Calculated properties

Crystal  Case  Theory  Remark  Shortest lattice constant [Å]  Middle lattice constant [Å]  Longest lattice constant [Å]  Volume per formula unit [Å³]  Largest displacement from an ideal site [Å]
α-PbO2-type TiO2 with 1 Mg for Ti and 1 O vacancy in 8 formula units  lowest arrangement found, stress-free, space group P1  r2SCAN+rVV10  not checked against measurements; the α-PbO2-type cell's phonons weren't tested  4.557  4.953  5.508  31.06  0.40